MgCu3Au4 [I4/mmm], (112) facet / r2SCAN / work function 4.6 eV